In3AlO6 (R3) by MACE-MPA-0+D3(BJ) (machine-learned potential) → volume per atom 12 Å³ per atom